Computed values

Within rev-vdW-DF2, a bilayer of α-In2Se3-type In2S3 (fourfold side up) on α-In2Se3-type In2S3 (fourfold side down) midway between AbBcA BaCcB and AbBcA CbAaC stacking (ε_biaxial = +4%, registry given bottom first, anions in caps) (remark: not checked against measurements) is found to have an energy referenced to the AbBcA BaCcB stacking order of 30.73 meV per unit cell and a vertical distance between the nearest atomic planes of adjacent layers of 2.951 Å.